Relaxed structures from a DFT study of Si on Al's site next to a vacancy of Al in AlAs (F-43m)

They can include metastable forms and reference structures, such as a clean host or a free molecule. Learned potentials proposed many of the starting structures, and made any amorphous part.

A periodic cell (Al126As128Si, charge -1, net moment 1 μB), relaxed in DD-r2SCAN (12.1% exact exchange):
255
Lattice="-11.3351 11.3351 11.3351 11.3351 -11.3351 11.3351 11.3351 11.3351 -11.3351" pbc="T T T"
As 12.591 10.063 -10.014
Al 8.522 11.287 -8.497
As 7.089 7.084 -7.085
As 12.747 7.08 -7.082
As 9.942 9.889 -7.083
As 7.099 12.74 -7.091
Al 11.339 5.67 -5.672
Al 8.512 8.502 -5.671
Al 5.672 11.333 -5.667
As 7.086 4.25 -4.252
As 4.252 12.755 -4.251
As 12.749 4.247 -4.247
As 9.92 7.08 -4.247
As 7.086 9.914 -4.25
Al 5.658 2.835 -2.837
Al 11.331 2.831 -2.833
Al 8.501 5.666 -2.835
Al 14.18 5.656 -2.836
Al 5.665 8.496 -2.836
Al 11.343 8.498 -2.839
Al 2.833 11.337 -2.834
Al 8.501 11.337 -2.836
Al 5.658 14.183 -2.831
As 7.075 1.416 -1.413
As 12.749 1.414 -1.414
As 9.916 4.247 -1.414
As 15.607 4.228 -1.42
As 4.255 4.25 -1.412
As 1.419 7.076 -1.419
As 7.087 7.085 -1.416
As 12.76 7.076 -1.417
As 4.25 9.917 -1.418
As 9.922 9.917 -1.42
As 1.417 12.756 -1.418
As 7.08 12.757 -1.42
As 4.236 15.606 -1.42
As 1.28 1.312 -1.259
Al 2.79 2.769 -0.083
Al 5.636 0.002 0.003
Al 11.328 -0.002 0.002
Al 8.491 2.832 0.001
Al 14.173 2.828 -0.001
Al 0.009 5.652 0.007
Al 5.666 5.663 -0.005
Al 11.337 5.663 -0.001
Al 2.834 8.495 -0.002
Al 8.505 8.501 -0.004
Al 0.002 11.338 0.002
Al 5.665 11.338 -0.003
Al 2.827 14.184 -0.001
As 7.075 -1.416 1.416
As 12.751 -1.417 1.418
As 4.222 1.413 1.415
As 9.915 1.418 1.419
As 15.607 1.411 1.399
As 1.447 4.243 1.398
As 12.758 4.248 1.417
As 18.443 4.211 1.385
As 7.08 4.251 1.425
As -1.413 7.08 1.415
As 4.256 7.086 1.418
As 9.919 7.082 1.417
As 1.419 9.916 1.419
As 7.085 9.92 1.413
As -1.417 12.754 1.417
As 4.247 12.756 1.413
As 1.412 15.602 1.411
As -1.437 1.448 1.475
Al 11.333 -2.836 2.836
Al 2.774 -0.081 2.762
Al 8.491 -0.004 2.831
Al 14.18 -0.001 2.828
Al 0.06 2.827 2.834
Al 5.646 2.815 2.817
Al 11.334 2.834 2.834
Al 17.02 2.822 2.827
Al 2.835 5.659 2.825
Al 8.499 5.668 2.839
Al 14.173 5.667 2.839
Al -0.001 8.498 2.836
Al 5.67 8.502 2.831
Al 11.341 8.495 2.834
Al -2.836 11.339 2.836
Al 2.834 11.339 2.834
Al 8.505 11.332 2.829
Al 0 14.183 2.826
Al 5.663 14.177 2.827
Al 2.834 17.02 2.831
Al 0.088 19.888 2.777
As 7.084 -4.251 4.249
As 4.246 -1.411 4.245
As 9.917 -1.415 4.25
As 15.588 -1.419 4.249
As 1.446 1.396 4.25
As 7.08 1.418 4.248
As 12.76 1.419 4.247
As -1.404 4.239 4.242
As 15.597 4.245 4.245
As 1.421 7.083 4.249
As 9.921 9.917 4.247
As 1.411 12.754 4.246
As 7.085 12.754 4.24
As -1.419 15.599 4.239
As 4.249 15.588 4.247
As 4.253 4.25 4.25
As 9.921 4.255 4.255
As 7.085 7.097 4.263
As 12.759 7.088 4.258
As -1.421 9.916 4.252
As 4.257 9.919 4.256
As -4.254 12.75 4.255
Al 5.666 -5.665 5.664
Al 11.338 -5.676 5.674
Al 2.838 -2.837 5.653
Al 8.5 -2.834 5.667
Al 14.17 -2.837 5.667
Al 0.002 0.001 5.654
Al 5.662 -0.007 5.659
Al 11.338 0.001 5.665
Al -2.826 2.829 5.664
Al 2.836 2.824 5.662
Al 8.498 2.83 5.663
Al 14.17 2.842 5.67
Al -5.673 5.672 5.673
Al 0.002 5.666 5.666
Al 5.668 5.662 5.666
Al 11.334 5.678 5.677
Al -2.843 8.498 5.669
Al 2.832 8.501 5.668
Al 8.527 8.497 5.675
Al -5.68 11.342 5.683
Al -0.006 11.338 5.666
Al 11.333 11.303 5.7
Al 5.663 11.359 5.658
Al 8.489 14.145 5.69
Al -2.833 14.178 5.658
Al 2.826 14.176 5.659
Al -5.664 17.002 5.665
As 7.088 -7.08 7.083
As 4.253 -4.252 7.087
As 15.58 -4.258 7.083
As 9.92 -4.249 7.082
As 1.42 -1.419 7.079
As 7.086 -1.415 7.085
As 12.753 -1.417 7.084
As -1.412 1.416 7.085
As 4.256 1.415 7.087
As 9.921 1.419 7.083
As -4.25 4.25 7.08
As 7.086 4.248 7.084
As 1.425 4.253 7.083
As 12.756 4.262 7.091
As -7.089 7.091 7.091
As -1.42 7.082 7.083
As 4.263 7.097 7.083
As 9.929 7.098 7.103
As -4.26 9.913 7.089
As 1.412 9.917 7.084
As 7.104 9.957 7.099
As -7.099 12.742 7.104
As 9.88 12.704 7.15
As -1.423 12.754 7.082
As 4.238 12.751 7.078
Al 8.516 -5.671 8.504
Al 14.166 -5.692 8.498
Al 5.671 -2.836 8.501
Al 11.339 -2.839 8.504
Al 2.834 -0.004 8.496
Al 8.503 0 8.502
Al 0.002 2.837 8.5
Al 5.669 2.831 8.502
Al 11.334 2.842 8.501
Al -2.843 5.673 8.504
Al 2.84 5.671 8.502
Al 8.502 5.671 8.497
Al 14.136 5.714 8.523
Al -5.701 8.527 8.526
Al -0.007 8.5 8.504
Al 5.679 8.496 8.522
Al -2.845 11.337 8.503
Al 2.827 11.331 8.503
Si 8.537 11.253 8.522
Al 5.68 14.153 8.473
Al 11.429 -8.576 8.588
Al 11.26 8.596 8.554
Al -8.581 11.426 8.598
As 9.946 -7.088 9.892
As 7.091 -4.254 9.917
As 4.253 -1.418 9.919
As 9.921 -1.418 9.92
As 1.418 1.416 9.917
As 7.086 1.417 9.923
As 4.25 4.249 9.92
As -1.42 4.253 9.917
As 9.921 4.259 9.919
As -4.262 7.092 9.917
As 1.415 7.083 9.919
As 7.088 7.078 9.923
As 12.723 7.148 9.931
As -7.126 9.932 9.932
As -1.423 9.916 9.921
As 4.248 9.915 9.917
As 7.133 12.687 9.853
As 9.949 10.119 9.988
Al 8.563 -8.533 11.285
Al 5.682 -5.679 11.331
Al 2.84 -2.839 11.335
Al 8.504 -2.835 11.338
Al 0.002 -0.002 11.334
Al 5.665 0.001 11.34
Al -2.838 2.838 11.335
Al 2.832 2.831 11.338
Al 8.504 2.841 11.333
Al -5.688 5.69 11.342
Al -0.003 5.665 11.339
Al 5.67 5.665 11.335
Al 11.33 5.705 11.331
Al -2.846 8.5 11.342
Al 2.831 8.496 11.34
Al 8.538 8.56 11.252
Al 5.689 11.303 11.334
Al -8.596 8.603 11.419
As -1.417 1.417 12.75
As -4.257 4.258 12.747
As -7.11 7.109 12.74
As 9.923 7.136 12.732
As 7.095 9.894 12.744
As 4.26 -4.261 12.75
As 1.421 -1.419 12.753
As 7.084 -1.418 12.755
As 4.245 1.416 12.762
As 1.413 4.246 12.757
As 7.089 4.256 12.754
As -1.421 7.078 12.759
As 4.249 7.08 12.754
Al 8.519 5.702 14.141
Al 8.511 -5.688 14.155
Al 5.666 -2.836 14.174
Al 2.826 -0.001 14.187
Al -0.001 2.825 14.179
Al 5.671 2.838 14.171
Al -2.837 5.655 14.181
Al 2.833 5.663 14.173
Al -5.683 8.5 14.168
Al 5.673 8.497 14.167
As 7.088 -4.266 15.577
As 4.248 -1.42 15.594
As 1.4 1.412 15.612
As -1.421 4.229 15.606
As 4.249 4.247 15.588
As 1.413 7.081 15.586
Al 2.82 -2.816 17.03
Al 2.839 2.83 17.02
As 1.396 4.23 18.419
As 1.421 -1.402 18.46

A periodic cell (Al126As128Si, charge -2), relaxed in DD-r2SCAN (12.1% exact exchange):
255
Lattice="-11.3351 11.3351 11.3351 11.3351 -11.3351 11.3351 11.3351 11.3351 -11.3351" pbc="T T T"
Al 11.423 8.578 -8.567
Al 8.579 11.427 -8.556
As 7.091 7.091 -7.088
As 12.743 7.088 -7.087
As 9.925 9.923 -7.114
As 7.087 12.744 -7.08
Al 5.675 5.674 -5.673
Al 11.342 5.677 -5.674
Al 8.524 8.525 -5.693
Al 5.673 11.343 -5.668
As 7.087 4.254 -4.252
As 9.918 7.089 -4.256
As 7.086 9.915 -4.254
As 12.749 4.249 -4.247
As 4.247 12.753 -4.246
Al 5.657 2.839 -2.835
Al 11.333 2.832 -2.832
Al 8.504 5.673 -2.84
Al 14.185 5.653 -2.833
Al 5.669 8.498 -2.84
Al 11.344 8.5 -2.844
Al 2.831 11.337 -2.831
Al 8.504 11.339 -2.844
Al 5.657 14.182 -2.831
As 7.075 1.417 -1.413
As 12.751 1.415 -1.414
As 4.248 4.245 -1.407
As 15.61 4.227 -1.419
As 9.915 4.25 -1.416
As 1.416 7.072 -1.414
As 7.086 7.085 -1.416
As 12.76 7.077 -1.419
As 4.249 9.915 -1.417
As 9.922 9.918 -1.422
As 1.415 12.756 -1.415
As 7.081 12.755 -1.42
As 4.238 15.603 -1.418
As 1.308 1.283 -1.283
Al 2.768 2.762 -0.078
Al 5.631 0.001 0.003
Al 11.331 -0.002 0.004
Al 8.49 2.834 0
Al 14.181 2.826 0.002
Al 0.008 5.631 0.008
Al 5.661 5.661 -0.007
Al 11.338 5.664 -0.001
Al 2.833 8.49 -0.002
Al 8.504 8.501 -0.006
Al 0.002 11.335 0.003
Al 5.665 11.337 -0.004
Al 2.827 14.185 0.002
As -1.283 1.283 1.309
As 1.288 21.369 1.289
As 7.074 -1.416 1.418
As 12.753 -1.417 1.419
As 18.453 -1.406 1.429
As 4.218 1.41 1.414
As 9.914 1.417 1.419
As 15.614 1.413 1.401
As 1.414 4.213 1.415
As 12.758 4.248 1.416
As 18.429 4.225 1.391
As 7.077 4.251 1.425
As -1.415 7.071 1.417
As 4.247 7.077 1.421
As 9.918 7.083 1.417
As 1.419 9.914 1.42
As 7.083 9.917 1.415
As -1.415 12.756 1.416
As 4.247 12.755 1.414
As 1.412 15.605 1.413
Al 5.651 -2.836 2.838
Al 11.335 -2.836 2.838
Al 17.026 -2.817 2.822
Al 2.753 -0.081 2.754
Al 8.49 -0.004 2.834
Al 14.187 0.001 2.826
Al -0.079 2.762 2.769
Al 5.639 2.812 2.815
Al 11.335 2.832 2.833
Al 17.024 2.833 2.839
Al 2.813 5.637 2.814
Al 8.496 5.668 2.838
Al 14.171 5.669 2.839
Al -0.003 8.49 2.834
Al 5.664 8.496 2.83
Al 11.338 8.497 2.836
Al -2.832 11.337 2.832
Al 2.834 11.336 2.835
Al 8.503 11.33 2.832
Al 0.001 14.185 2.827
Al 5.665 14.174 2.831
Al 2.835 17.023 2.836
As 4.24 -1.408 4.241
As 1.413 1.41 4.219
As 7.077 1.417 4.248
As 12.761 1.417 4.246
As -1.408 4.245 4.249
As 4.247 4.246 4.247
As 15.588 4.25 4.25
As 1.42 7.077 4.248
As -4.247 12.753 4.248
As 1.414 12.755 4.248
As 7.085 12.753 4.245
As -1.418 15.603 4.239
As 7.086 -4.252 4.254
As 12.748 -4.255 4.254
As 9.917 -1.418 4.253
As 15.591 -1.418 4.25
As 9.919 4.25 4.251
As 7.082 7.096 4.264
As 12.756 7.088 4.257
As -1.418 9.915 4.25
As 4.256 9.918 4.257
As 9.92 9.918 4.251
As 4.25 15.587 4.251
Al 0.002 0.001 5.632
Al 2.814 2.812 5.639
Al 5.67 -5.67 5.671
Al 11.341 -5.679 5.682
Al 2.837 -2.836 5.652
Al 8.503 -2.84 5.675
Al 14.173 -2.835 5.666
Al 5.656 -0.01 5.657
Al 11.339 0 5.666
Al -2.836 2.839 5.658
Al 8.495 2.83 5.663
Al 14.169 2.841 5.673
Al -5.674 5.674 5.676
Al -0.008 5.661 5.662
Al 5.661 5.658 5.662
Al 11.333 5.672 5.672
Al -2.841 8.498 5.67
Al 2.829 8.496 5.665
Al 8.524 8.498 5.68
Al -5.669 11.343 5.674
Al -0.005 11.337 5.666
Al 11.333 11.303 5.708
Al 5.664 11.356 5.664
Al 8.493 14.141 5.7
Al -2.831 14.182 5.658
Al 2.831 14.174 5.666
As 7.09 -7.084 7.091
As 4.253 -4.252 7.087
As 9.918 -4.258 7.091
As 15.58 -4.258 7.084
As 1.417 -1.416 7.075
As 7.085 -1.416 7.086
As 12.752 -1.419 7.086
As -1.414 1.417 7.076
As 4.247 1.417 7.078
As 9.92 1.418 7.084
As 7.084 4.25 7.084
As -4.253 4.253 7.088
As 1.424 4.251 7.078
As 12.753 4.259 7.091
As -7.088 7.091 7.092
As -1.417 7.085 7.087
As 4.263 7.096 7.083
As 9.928 7.088 7.093
As -4.255 9.915 7.087
As 1.414 9.917 7.084
As 7.106 9.96 7.107
As -7.081 12.744 7.088
As -1.421 12.755 7.082
As 4.244 12.753 7.086
As 9.883 12.702 7.159
Al 8.527 -5.692 8.527
Al 14.165 -5.694 8.501
Al 5.674 -2.84 8.504
Al 11.34 -2.844 8.507
Al 2.833 -0.005 8.491
Al 8.503 -0.002 8.503
Al 0 2.834 8.491
Al 5.662 2.83 8.496
Al 11.331 2.843 8.503
Al -2.841 5.673 8.505
Al 2.837 5.668 8.497
Al 8.499 5.675 8.5
Al 14.137 5.71 8.522
Al -5.694 8.525 8.525
Al -0.007 8.501 8.505
Al 5.679 8.498 8.525
Al 11.261 8.584 8.542
Al -2.845 11.339 8.505
Al 2.831 11.33 8.504
Si 8.541 11.255 8.542
Al 5.699 14.14 8.493
Al 11.425 -8.584 8.616
Al -8.557 11.427 8.579
As 9.927 -7.116 9.928
As 7.091 -4.258 9.919
As 4.252 -1.418 9.918
As 9.92 -1.42 9.921
As 1.418 1.417 9.915
As 7.083 1.418 9.921
As -1.417 4.25 9.916
As 4.25 4.25 9.92
As 9.92 4.261 9.921
As -4.256 7.089 9.919
As 1.416 7.083 9.919
As 7.093 7.088 9.929
As 12.731 7.142 9.926
As -7.115 9.924 9.926
As -1.423 9.918 9.923
As 4.25 9.917 9.921
As 7.158 12.702 9.883
As 9.971 10.101 9.971
Al 5.681 -5.679 11.342
Al 2.837 -2.836 11.336
Al 8.506 -2.844 11.341
Al 0.003 -0.002 11.332
Al 5.665 0 11.34
Al -2.833 2.832 11.334
Al 2.832 2.832 11.336
Al 8.503 2.843 11.332
Al -5.675 5.677 11.343
Al -0.002 5.664 11.339
Al 5.671 5.672 11.333
Al 11.33 5.712 11.331
Al -2.845 8.5 11.345
Al 2.835 8.497 11.339
Al 8.541 8.585 11.262
Al 5.707 11.303 11.334
Al 8.615 -8.584 11.425
Al -8.568 8.578 11.424
As 4.253 -4.255 12.749
As -7.087 7.088 12.744
As 9.925 7.142 12.732
As 1.418 -1.417 12.754
As 7.085 -1.419 12.753
As -1.414 1.415 12.752
As 4.245 1.417 12.762
As -4.248 4.249 12.75
As 1.415 4.248 12.759
As 7.09 4.259 12.754
As -1.42 7.077 12.761
As 4.256 7.088 12.757
Al 8.522 5.71 14.138
Al 8.501 -5.694 14.166
Al 5.665 -2.835 14.174
Al 2.825 0.001 14.188
Al 0.001 2.826 14.182
Al 5.672 2.841 14.17
Al -2.834 5.653 14.186
Al 2.838 5.669 14.172
As 7.084 -4.258 15.581
As 4.249 -1.418 15.592
As 1.4 1.413 15.615
As -1.42 4.227 15.611
As 4.249 4.25 15.589
Al 2.821 -2.817 17.027
Al 2.838 2.833 17.025
As 1.391 4.225 18.429
As 1.428 -1.406 18.454

A periodic cell (Al126As128Si, net moment 2 μB), relaxed in r2SCAN:
255
Lattice="-11.3575 11.3575 11.3575 11.3575 -11.3575 11.3575 11.3575 11.3575 -11.3575" pbc="T T T"
Al 8.519 11.357 -8.52
As 12.775 7.104 -7.101
As 9.937 9.938 -7.099
As 7.101 12.78 -7.1
Al 8.52 8.515 -5.681
Al 11.355 11.357 -5.676
As 4.26 7.094 -4.261
As 9.941 7.094 -4.262
As 7.099 9.936 -4.261
As 9.933 12.773 -4.251
As 7.097 15.615 -4.257
Al 2.841 5.683 -2.831
Al 8.523 5.675 -2.841
Al 14.199 5.671 -2.843
Al 5.683 8.512 -2.845
Al 11.356 8.517 -2.838
Al 8.511 11.354 -2.833
Al 5.675 14.195 -2.842
As 18.454 1.419 -1.42
As 4.263 4.259 -1.419
As 9.943 4.252 -1.425
As 15.621 4.259 -1.419
As 1.425 7.116 -1.404
As 7.1 7.095 -1.422
As 12.775 7.091 -1.422
As 4.261 9.939 -1.429
As 9.932 9.934 -1.415
As 7.085 12.779 -1.41
As 4.258 15.615 -1.418
Al 11.363 -0.003 0.001
Al 2.843 2.838 0.001
Al 8.519 2.841 0
Al 14.2 2.839 0.001
Al 0.012 5.683 0.009
Al 5.679 5.681 0.004
Al 11.351 5.679 0.003
Al 2.872 8.52 0.012
Al 8.509 8.517 0.007
Al 14.195 8.515 0
Al 5.682 11.336 0.003
Al 0.013 11.388 0.004
Al 11.356 11.353 0.003
Al 2.81 14.211 -0.014
Al 8.518 14.193 0.004
As 7.101 -1.418 1.418
As 12.778 -1.422 1.424
As 18.455 -1.42 1.42
As -1.419 1.421 1.419
As 4.264 1.418 1.417
As 9.939 1.42 1.418
As 15.621 1.422 1.421
As 1.427 4.263 1.428
As 7.096 4.259 1.42
As 12.774 4.259 1.419
As -1.375 7.125 1.44
As 4.271 7.104 1.43
As 9.926 7.097 1.426
As 7.088 9.933 1.431
As 12.775 9.932 1.423
As 4.224 12.77 1.427
As 9.937 12.775 1.422
As 1.416 15.635 1.411
As 7.085 15.607 1.418
As 1.413 21.298 1.412
As 1.482 10.001 1.459
Al 5.68 -2.835 2.84
Al 11.355 -2.842 2.84
Al 2.838 0 2.836
Al 8.519 0.002 2.84
Al 14.195 0.004 2.839
Al 0.005 2.838 2.842
Al 5.676 2.842 2.845
Al 17.043 2.846 2.838
Al 11.344 2.851 2.842
Al -2.816 5.692 2.846
Al 14.194 5.681 2.84
Al 11.347 8.519 2.842
Al -2.84 11.358 2.839
Al 8.512 11.359 2.838
Al 0.013 14.193 2.809
Al -2.831 17.028 2.834
Al 2.84 17.047 2.838
Al -0.006 19.878 2.832
Al 2.862 5.682 2.858
Al 8.476 5.707 2.854
Al 0.057 8.541 2.895
Al 5.596 8.6 2.879
Si 2.921 11.346 2.851
Al 5.682 14.194 2.862
As 1.482 12.738 4.196
As 7.098 -4.256 4.261
As 4.26 -1.417 4.26
As 9.937 -1.419 4.26
As 15.618 -1.42 4.257
As 1.42 1.416 4.261
As 7.098 1.419 4.259
As 12.771 1.427 4.257
As -1.409 4.261 4.265
As 4.268 4.257 4.271
As 9.916 4.276 4.256
As 15.618 4.262 4.258
As -4.252 7.1 4.26
As 1.429 7.069 4.283
As 7.035 7.131 4.262
As 12.772 7.099 4.259
As -1.419 9.939 4.258
As 4.033 9.891 4.306
As 9.925 9.936 4.261
As -4.257 12.776 4.259
As 7.088 12.766 4.264
As -1.398 15.6 4.254
As 4.261 15.626 4.258
As -4.252 18.448 4.258
Al 5.596 11.318 5.597
Al 5.683 -5.673 5.685
Al 11.356 -5.68 5.68
Al 2.84 -2.836 5.68
Al 8.52 -2.837 5.682
Al 14.198 -2.841 5.675
Al 5.68 0.003 5.684
Al 11.352 0.008 5.676
Al 17.037 0 5.675
Al -2.837 2.838 5.683
Al 2.836 2.843 5.681
Al 14.192 2.845 5.675
Al 8.495 2.86 5.68
Al -5.676 5.679 5.679
Al 0.02 5.668 5.712
Al 11.341 5.688 5.677
Al 5.591 5.753 5.725
Al -2.83 8.51 5.687
Al 8.48 8.524 5.673
Al 14.193 8.517 5.68
Al 0.057 11.302 5.656
Al -5.677 11.355 5.68
Al 11.347 11.355 5.678
Al -2.823 14.184 5.673
Al 2.872 14.185 5.677
Al 8.509 14.191 5.68
Al -5.673 17.029 5.677
Al 0.006 17.035 5.675
As 4.084 7.199 6.998
As 7.1 -7.096 7.103
As 12.775 -7.096 7.106
As 4.26 -4.257 7.103
As 9.941 -4.256 7.103
As 1.419 -1.42 7.101
As 7.105 -1.418 7.107
As 12.775 -1.417 7.094
As 4.259 1.42 7.1
As 9.926 1.43 7.093
As 15.615 1.422 7.092
As 1.429 4.247 7.124
As 7.066 4.286 7.086
As 12.771 4.267 7.092
As -7.097 7.098 7.099
As -1.42 7.088 7.109
As 9.917 7.106 7.091
As -4.252 9.937 7.097
As 1.429 9.914 7.128
As 7.035 9.935 7.066
As 12.772 9.938 7.098
As -7.097 12.776 7.099
As -1.375 12.757 7.072
As 4.271 12.767 7.093
As 9.925 12.771 7.101
As -4.246 15.606 7.094
As 1.425 15.601 7.081
Al 5.591 8.472 8.444
Al 8.523 -5.677 8.523
Al 5.685 -2.837 8.526
Al 11.363 -2.836 8.52
Al 2.841 0.001 8.52
Al 8.526 0.005 8.527
Al 14.198 0.001 8.508
Al 0.002 2.833 8.525
Al 5.676 2.851 8.517
Al 11.344 2.852 8.506
Al -2.84 5.672 8.525
Al 2.883 5.71 8.487
Al 8.493 5.686 8.511
Al 14.191 5.681 8.516
Al -5.676 8.519 8.518
Al 0.02 8.485 8.529
Al 11.341 8.52 8.509
Al 2.862 11.339 8.515
Al 8.476 11.343 8.49
Al -2.815 11.351 8.505
Al -5.673 14.194 8.516
Al 0.012 14.188 8.514
Al 5.679 14.193 8.516
As 12.774 -9.937 9.938
As 9.943 -7.092 9.945
As 7.111 -4.254 9.948
As 4.259 -1.421 9.941
As 1.419 1.412 9.945
As 7.096 1.421 9.936
As 12.774 1.429 9.919
As -1.422 4.253 9.944
As 4.254 4.257 9.94
As 9.927 4.268 9.929
As -4.26 7.097 9.94
As 7.066 7.111 9.911
As 12.771 7.105 9.93
As -7.097 9.94 9.935
As -1.409 9.932 9.937
As 4.268 9.926 9.94
As 9.916 9.941 9.921
As -4.244 12.773 9.927
As 1.427 12.769 9.934
As 9.959 -1.414 9.954
As 1.429 7.073 9.951
Al 8.51 2.848 11.35
Al 5.676 5.68 11.346
Al 11.344 5.691 11.345
Al 8.495 8.517 11.337
Al 11.344 11.355 11.346
Al 8.519 -8.518 11.356
Al 5.684 -5.677 11.361
Al 8.534 -2.833 11.371
Al 5.678 0.002 11.358
Al 2.84 2.839 11.358
Al -5.682 5.682 11.359
Al 0.002 5.672 11.364
Al -8.523 8.522 11.352
Al -2.837 8.514 11.359
Al 2.836 8.516 11.354
Al -5.672 11.359 11.351
Al 5.676 11.352 11.355
As 7.114 -7.087 12.781
As 4.26 -4.259 12.778
As 7.1 -1.419 12.779
As 4.258 1.416 12.781
As 9.932 1.424 12.773
As 1.419 4.252 12.785
As 7.096 4.261 12.776
As -7.1 7.105 12.775
As -1.424 7.091 12.781
As 4.259 7.097 12.777
As 9.926 7.105 12.767
Al 5.68 -2.84 14.2
Al 2.837 -0.003 14.2
Al -0.001 2.836 14.202
Al 5.678 2.839 14.195
Al -2.846 5.672 14.201
Al 2.841 5.678 14.196
Al 5.68 8.513 14.194
As 4.259 -1.422 15.619
As 1.417 1.417 15.622
As -1.425 4.255 15.62
As 4.259 4.256 15.618
As 1.419 7.096 15.617
Al 2.837 2.84 17.04
Al 2.837 0 19.874
Al -0.007 2.836 19.876
